First-principles data

1. K2Zr(BO3)2 (space group R-3m), holes: HSE06 with spin–orbit coupling peak τ-scaled power factor σS²/τ at room temperature 9.3 ×10¹⁰ W/(m K² s), peak τ-scaled power factor σS²/τ at 600 K 18 ×10¹⁰ W/(m K² s), peak τ-scaled power factor σS²/τ at 900 K 27 ×10¹⁰ W/(m K² s)
2. O14PtSi2Sr8 (space group C2): DFT-r2SCAN (remark: signs depend on the cell's orientation) piezoelectric modulus e34 0.27 C/m², piezoelectric modulus e36 0.04 C/m²